{"formula": "Q³ α-cristobalite SiO₂(101) surface (4.9 SiOH nm⁻²)", "case": "band of the antisymmetric Si-O stretch of O bonded to two Si (one mode per cell) at the reacting site before the step O-SiMe3* + Al2Me6 → O-Al2Me5* + SiMe4 (earlier: SiMe3(NMe2) binds at O-H and loses NMe2 as HNMe2), 1.6 nm² cell", "xc": "r2SCAN+rVV10", "mean bond distance of the stretching bonds [Å]": 1.626, "Cartesian force constant of the bonded pair projected onto the bond axis [eV/Å²]": 25.6}
{"formula": "amorphous InGaZnO₄ with 6.9 OH/nm²", "case": "band of the O-H stretch of OH bonded to Ga and Hf (one mode per cell) at the reacting site after the step O-H* + HfCl4 → O-HfCl3* + HCl, 1.2 nm² cell", "xc": "r2SCAN+rVV10", "remark": "one small patch, and a learned potential made the glass; the product may have lower forms", "mean bond distance of the stretching bonds [Å]": 0.965, "Cartesian force constant of the bonded pair projected onto the bond axis [eV/Å²]": 48.1}
{"formula": "α-Al₂O₃(0001) (hydroxylated, bridging OH: 15.3 nm⁻²)", "case": "band of the Al-O stretch of OH bonded to two Al (mixed with the bend of OH bonded to two Al; 3 modes per cell) at the reacting site after the step O-H* + O-MoF5* → (O)2MoF4* + HF (earlier: MoF6 binds at O-H and loses F as HF), 1.4 nm² cell", "xc": "rev-vdW-DF2", "remark": "the product may have lower forms", "mean bond distance of the stretching bonds [Å]": 1.808}
{"formula": "Si(100)-(2×1), with one OH and one H on each dimer, and every OH on the same side of the row", "case": "band of the antisymmetric Mo-O stretch of O bonded to Mo and Si (mixed with the Si-O stretch of O bonded to Mo and Si; one mode per cell) at the reacting site after the step O-H* + O-MoO2Cl* → (O)2MoO2* + HCl (earlier: MoO2Cl2 binds at O-H and loses Cl as HCl), 1.2 nm² cell", "xc": "r2SCAN+rVV10", "remark": "the product may have lower forms", "mean bond distance of the stretching bonds [Å]": 1.887, "Cartesian force constant of the bonded pair projected onto the bond axis [eV/Å²]": 19.9, "relative contribution of the named vibration to the band [%]": 45}
{"formula": "β-Si3N4(0001) with 6.0 NH2 and 6.0 NH per nm²", "case": "band of the Si-N stretch of NH bonded to Hf and Si (mixed with the motion of the slab's own bonds; twist of NH2 bonded to Hf and Si; 2 modes per cell) at the reacting site before the step N-Hf(NH2)(NMe2)2* + NH3 → N-Hf(NH2)2(NMe2)* + HNMe2 (earlier: Hf(NMe2)4 binds at N-H and loses NMe2 as HNMe2, then NH3 replaces the grafted group's NMe2 with NH2, releasing HNMe2), 1.5 nm² cell", "xc": "PBEsol", "mean bond distance of the stretching bonds [Å]": 1.708}
{"formula": "bare Ru(0001)", "case": "band of the C-C stretch of CH bonded to two C (mixed with the bend of CH bonded to two C and Ru; C-C stretch of CH bonded to two C and Ru; one mode per cell) at the reacting site before the step C5H5* + H* → CpH (earlier: CpH dissociates at a bond to H), 1.0 nm² cell", "xc": "PBEsol", "mean bond distance of the stretching bonds [Å]": 1.455}
{"formula": "hydroxyl-terminated monoclinic HfO₂(1̄11) with 2.3 terminal and 2.3 bridged OH per nm²", "case": "band of the antisymmetric Al-C stretch of CH2 bonded to Al and C (mixed with the bend of OH bonded to Al and Hf; one mode per cell) at the reacting site after the step O-H* + AlEt3 → O-AlEt2* + C2H6, 1.3 nm² cell", "xc": "rev-vdW-DF2", "remark": "the product may have lower forms", "mean bond distance of the stretching bonds [Å]": 1.995}
{"formula": "clean Ir(111)", "case": "band of the symmetric Ir-O stretch of O bonded to three Ir (one mode per cell) at the reacting site after the step OH* → O* + H* (earlier: OH is adsorbed alone), 1.0 nm² cell", "xc": "r2SCAN+rVV10", "remark": "the product may have lower forms", "mean bond distance of the stretching bonds [Å]": 2.042, "Cartesian force constant of the bonded pair projected onto the bond axis [eV/Å²]": 8.2}